ωB97M-V//ωB97X-D3(BJ) predicts that the gas-phase dissociation BMe2(AsH3)⁻ (rearranged) → BMe(AsH3)⁻ + CH3 (remark: not checked against measurements) has a dissociation energy at 0 K of 7.06 eV. ωB97M-V//ωB97X-D3(BJ) predicts that the gas-phase dissociation BCl(NEtMe)⁺ → BCl⁺ + NEtMe (remark: not checked against measurements) has a dissociation energy at 0 K of 7.34 eV. ωB97M-V//ωB97X-D3(BJ) predicts that the dissociation of gaseous TaCl5(PH3)⁻ into TaCl5⁻ and PH3 (remark: not checked against measurements; far from the other functionals) has a dissociation energy at 0 K of 0.43 eV. ωB97M-V//ωB97X-D3(BJ) gives the gas-phase dissociation GeCl3(dmae)⁻ (rearranged) → GeCl2(dmae) + Cl⁻ (dmae: 2-dimethylaminoethoxo) (remark: not checked against measurements) a dissociation energy at 0 K of 1.53 eV. ωB97M-V//ωB97X-D3(BJ) gives the dissociation of POCl3⁻ into POCl2⁻ and Cl in the gas phase (remark: not checked against measurements) a dissociation energy at 0 K of 1.62 eV. ωB97M-V//ωB97X-D3(BJ) gives the gas-phase reaction CS⁻ → C⁻ + S (remark: not checked against measurements) a dissociation energy at 0 K of 6.10 eV. ωB97M-V//ωB97X-D3(BJ) gives the dissociation of TiH2Cl2⁻ into TiHCl2⁻ and H in the gas phase (remark: not checked against measurements; unsure, as CCSD(T) disagrees) a dissociation energy at 0 K of 2.66 eV. ωB97M-V//ωB97X-D3(BJ) predicts that the gas-phase dissociation RhMe⁺ → Rh⁺ + CH3 (remark: not checked against measurements; an atom's spin-orbit lowering may be too small) has a dissociation energy at 0 K of 1.87 eV. ωB97M-V//ωB97X-D3(BJ) predicts that the dissociation of MoOBr2⁻ into MoOBr and Br⁻ in the gas phase (remark: not checked against measurements) has a dissociation energy at 0 K of 2.80 eV. ωB97M-V//ωB97X-D3(BJ) gives the gas-phase dissociation ScCl2(NHMe)⁺ → ScCl2 + NHMe⁺ (rearranged) (remark: not checked against measurements; unsure, as CCSD(T) disagrees) a dissociation energy at 0 K of 1.29 eV. ωB97M-V//ωB97X-D3(BJ) gives the gas-phase dissociation TaCl5(OH2)⁺ → TaCl5 + H2O⁺ (remark: not checked against measurements) a dissociation energy at 0 K of 3.41 eV. ωB97M-V//ωB97X-D3(BJ) gives the gas-phase dissociation AlH2(OSiMe3)⁻ → AlH2⁻ + OSiMe3 (remark: not checked against measurements) a dissociation energy at 0 K of 4.83 eV. ωB97M-V//ωB97X-D3(BJ) predicts that the gas-phase dissociation Al(iPr)Cl⁻ → Al(iPr) + Cl⁻ (remark: not checked against measurements) has a dissociation energy at 0 K of 1.65 eV. ωB97M-V//ωB97X-D3(BJ) gives the gas-phase dissociation Pd(allyl)2⁺ → Pd(allyl) + allyl⁺ (remark: not checked against measurements) a dissociation energy at 0 K of 3.53 eV. ωB97M-V//ωB97X-D3(BJ) predicts that the gas-phase dissociation ZnMeCl⁻ → ZnMe⁻ + Cl (remark: not checked against measurements) has a dissociation energy at 0 K of 4.04 eV. ωB97M-V//ωB97X-D3(BJ) predicts that the gas-phase dissociation TaCl(OEt)⁻ → Ta(OEt) + Cl⁻ (remark: not checked against measurements; a ground state's spin is unsure) has a dissociation energy at 0 K of 2.67 eV. ωB97M-V//ωB97X-D3(BJ) predicts that the gas-phase dissociation SiMe3(NHSiMe3)⁺ → SiMe2(NHSiMe3)⁺ + CH3 (remark: not checked against measurements) has a dissociation energy at 0 K of 1.03 eV. ωB97M-V//ωB97X-D3(BJ) predicts that the gas-phase dissociation InCl3(NHMe2)⁺ (in loosely held pieces) → InCl2(NHMe2)⁺ + Cl (remark: not checked against measurements) has a dissociation energy at 0 K of 1.63 eV. ωB97M-V//ωB97X-D3(BJ) predicts that the gas-phase dissociation InCl2(Me-amd)⁺ → InCl2⁺ + Me-amd (Me-amd: N,N'-dimethylacetamidinato) (remark: not checked against measurements) has a dissociation energy at 0 K of 3.52 eV. ωB97M-V//ωB97X-D3(BJ) predicts that the gas-phase dissociation CF3CN⁻ → CF3⁻ + CN (parent molecule: trifluoroacetonitrile) (remark: not checked against measurements) has a dissociation energy at 0 K of 3.36 eV. ωB97M-V//ωB97X-D3(BJ) predicts that the gas-phase dissociation Hguan⁺ → CH3CHNC(N(CH3)2)NHCH(CH3)2 + CH3⁺ (parent molecule: N,N'-diisopropyl-N'',N''-dimethylguanidine) (remark: not checked against measurements) has a dissociation energy at 0 K of 5.84 eV. ωB97M-V//ωB97X-D3(BJ) predicts that the dissociation of gaseous HCN⁺ into CH and N⁺ (parent molecule: hydrogen cyanide) (remark: not checked against measurements) has a dissociation energy at 0 K of 10.80 eV. ωB97M-V//ωB97X-D3(BJ) predicts that the gas-phase dissociation ZrCl3(OPh)⁺ → ZrCl2(OPh) + Cl⁺ (remark: not checked against measurements) has a dissociation energy at 0 K of 9.48 eV. ωB97M-V//ωB97X-D3(BJ) gives the gas-phase dissociation PHEt⁻ → PEt + H⁻ (remark: not checked against measurements) a dissociation energy at 0 K of 3.48 eV. ωB97M-V//ωB97X-D3(BJ) predicts that the gas-phase dissociation CF3CH=CHF⁻ → CF3CCHF⁻ + H (parent molecule: (E)-1,3,3,3-tetrafluoropropene) (remark: not checked against measurements; the ion is at best metastable) has a dissociation energy at 0 K of 1.92 eV. ωB97M-V//ωB97X-D3(BJ) predicts that the gas-phase dissociation Mo(CO)5(PH3)⁺ → Mo(CO)5 + PH3⁺ (remark: not checked against measurements; far from the other functionals) has a dissociation energy at 0 K of 3.74 eV. ωB97M-V//ωB97X-D3(BJ) gives the dissociation of gaseous BH2F⁺ into BH2 and F⁺ (remark: not checked against measurements) a dissociation energy at 0 K of 12.91 eV. ωB97M-V//ωB97X-D3(BJ) predicts that the dissociation of gaseous OsO2⁺ into OsO and O⁺ (remark: not checked against measurements; spin-contaminated; a ground state's spin is unsure; lacks the spin-orbit correction) has a dissociation energy at 0 K of 9.96 eV. ωB97M-V//ωB97X-D3(BJ) gives the gas-phase dissociation Rh(Me-amd)⁻ → Rh⁻ + Me-amd (Me-amd: N,N'-dimethylacetamidinato) (remark: not checked against measurements; a ground state's spin is unsure; an atom's spin-orbit lowering may be too small) a dissociation energy at 0 K of 2.28 eV. ωB97M-V//ωB97X-D3(BJ) predicts that the gas-phase dissociation CoCp2⁺ → CoCp + Cp⁺ (remark: not checked against measurements; the double hybrid and the other functionals disagree) has a dissociation energy at 0 K of 6.26 eV. ωB97M-V//ωB97X-D3(BJ) predicts that the dissociation of SiHFCl2⁻ into SiHFCl and Cl⁻ in the gas phase (remark: not checked against measurements) has a dissociation energy at 0 K of 1.58 eV. ωB97M-V//ωB97X-D3(BJ) predicts that the dissociation of Ru(C4H6)(CO)2⁺ into Ru(C4H6)(CO) and CO⁺ in the gas phase (ligand: butadiene) (remark: not checked against measurements) has a dissociation energy at 0 K of 8.97 eV.